First-principles data

With optB88-vdW//rev-vdW-DF2, we obtain for the surface reaction AlH3Cl* → AlH2Cl* + H* on aluminum-terminated D023-ZrAl3(110) (remark: this method puts whole depositions too far uphill) a reaction energy with each species adsorbed separately of -0.31 eV.